Simulation summary

## Ca4GeN4 in P21/c, electrons
HSE06+SOC results
Seebeck coefficient α for a doping density of 1e+18/cm³ at 600 K: -460 μV/K
Seebeck coefficient α for a doping density of 1e+19/cm³ at 600 K: -267 μV/K
Seebeck coefficient α for a doping density of 1e+20/cm³ at 600 K: -104 μV/K

## Ge7Si9 in P1, electrons
HSE06+SOC results
Seebeck coefficient α for a doping density of 1e+18/cm³ at 600 K: -597 μV/K
Seebeck coefficient α for a doping density of 1e+19/cm³ at 600 K: -399 μV/K
Seebeck coefficient α for a doping density of 1e+20/cm³ at 600 K: -208 μV/K
Seebeck coefficient α for a doping density of 1e+21/cm³ at 600 K: -73 μV/K

## SnS in P-1, electrons
HSE06+SOC results
Seebeck coefficient α for a doping density of 1e+18/cm³ at 600 K: -454 μV/K
Seebeck coefficient α for a doping density of 1e+19/cm³ at 600 K: -260 μV/K
Seebeck coefficient α for a doping density of 1e+20/cm³ at 600 K: -106 μV/K

## As1 Cu1 Ga2 S2 in I-4m2, tetragonal, mobile electrons
HSE06+SOC results
Seebeck coefficient α for a doping density of 1e+18/cm³ at 600 K: -352 μV/K
Seebeck coefficient α for a doping density of 1e+19/cm³ at 600 K: -171 μV/K
Seebeck coefficient α for a doping density of 1e+20/cm³ at 600 K: -59 μV/K

## CaP3 in P-1, electrons
HSE06+SOC results
Seebeck coefficient α for a doping density of 1e+18/cm³ at 600 K: -252 μV/K
Seebeck coefficient α for a doping density of 1e+19/cm³ at 600 K: -193 μV/K
Seebeck coefficient α for a doping density of 1e+20/cm³ at 600 K: -69 μV/K

## Al2 In1 P3 in Cc, monoclinic, positive charge carriers (holes)
r2SCAN+SOC results
Seebeck coefficient α for a doping density of 1e+18/cm³ at 600 K: 675 μV/K
Seebeck coefficient α for a doping density of 1e+19/cm³ at 600 K: 477 μV/K
Seebeck coefficient α for a doping density of 1e+20/cm³ at 600 K: 284 μV/K
Seebeck coefficient α for a doping density of 1e+21/cm³ at 600 K: 113 μV/K

## Al1 As3 Sr3 in Cmce, orthorhombic, positive charge carriers (holes)
HSE06+SOC results
Seebeck coefficient α for a doping density of 1e+18/cm³ at 600 K: 632 μV/K
Seebeck coefficient α for a doping density of 1e+19/cm³ at 600 K: 434 μV/K
Seebeck coefficient α for a doping density of 1e+20/cm³ at 600 K: 245 μV/K
Seebeck coefficient α for a doping density of 1e+21/cm³ at 600 K: 93 μV/K

## AgAlGe2O6 in C2/c, electrons
HSE06+SOC results
Seebeck coefficient α for a doping density of 1e+18/cm³ at 600 K: -469 μV/K
Seebeck coefficient α for a doping density of 1e+19/cm³ at 600 K: -275 μV/K
Seebeck coefficient α for a doping density of 1e+20/cm³ at 600 K: -107 μV/K